{"formula": "MgZr₃Pt₂PdAl₂", "sg": "Cm, #8", "case": "neutral Al-site vacancy (V_{Al}), 27-atom cell", "xc": "DFT (PBEsol)", "density of electronic states g(E) within roughly 0.4 eV on either side of the Fermi level [states/eV per atom]": 0.629}
{"formula": "ordered HfZr₅Al₀.₅Ga₀.₅Sb₂", "sg": "Imm2, #44", "xc": "DFT (PBEsol)", "average volume per atom [Å³/atom]": 21}
{"formula": "HgInCl", "sg": "I4/mmm, #139", "xc": "rVV10", "density of electronic states g(E) within roughly 0.4 eV on either side of the Fermi level [states/eV per atom]": 0.084}
{"formula": "Sn₆AsP₂Se₆", "sg": "C2/m, #12", "xc": "r2SCAN+D3(BJ)", "density of electronic states g(E) within roughly 0.4 eV on either side of the Fermi level [states/eV per atom]": 0.226}